First-principles data

| Formula | Space group | System | Method | Remark | Harmonic mean of the directional hole effective masses [m_e] |
|---|---|---|---|---|---|
| ordered WS0.75Se1.25 | P3m1, trigonal | - | r2SCAN+D3(BJ) | - | 0.794 |
| ordered Ge2.5Si0.5N4 | I-4, tetragonal | - | PBE | doubtful | 1.460 |
| GeHf2O6 | C222, orthorhombic | - | PBE | doubtful | 2.784 |
| ilmenite zinc metastannate | - | - | PBEsol | - | 2.678 |
| ordered Ge0.75Si0.25O2 | C2/m, monoclinic | uniaxially strained by -1.6% along [001] | rev-vdW-DF2 | - | 1.353 |
| MgZnO2 | P-3m1 | +2.4% uniaxial strain along [11-20] | LDA | - | 1.205 |
| Rb3NbO8 | I-42m, tetragonal | - | vdW-DF-cx | doubtful | 4.211 |
| MgCdW2O8 | P2 | on the lattice of MgZnW2O8 | TPSS | doubtful | 1.558 |